DFT results

Na2O4S (V), (001)-oriented surface, 15.6 Å thick film / DFT-LDA / electron affinity χ: 2.70 eV
body-centered cubic Nb, (001)-oriented surface, 11.4 Å thick film / DFT (PBEsol) / E_surf: 2.67 J/m2; vs experiment: Nb (Im-3m): mean surface energy 2.1 J/m² (high temperature, near melting point)